First-principles data

We ran r2SCAN meta-GGA on YIr3Si2 (P6/mmm) and found that its (ρλ)_max (worst transport axis) is 27.8 ×10⁻¹⁶ Ω m².
We ran r2SCAN meta-GGA on Sc12ZnAl3 (P4/mmm) and found that its (ρλ)_max (worst transport axis) is 31.6 ×10⁻¹⁶ Ω m² and its degree of transport spin polarisation is 1 %.